- (10-11) Zr<sub>5</sub>CoSb<sub>3</sub> surface (P6<sub>3</sub>/mcm, hexagonal), outermost layer Zr<sub>2</sub>Co, subsurface Sb: DFT (r2SCAN) work function Φ 3.62 eV
- andalusite (Al<sub>2</sub>SiO<sub>5</sub>), oxygen-site vacancy, 4g site at (0.08, 0.14, 0): hybrid DFT (HSE06) (remark: further charges may be stable) (0/2+) defect level above the top of the valence band 3.39 eV, (0/2+) defect level below the bottom of the conduction band 3.43 eV